Calculated properties

With DFT-r2SCAN, we obtain for the (111) surface plane of cubic diamond (C) (6.2-Å-thick slab passivated with hydrogen) an E_vac − E_CBM of 0.6 eV.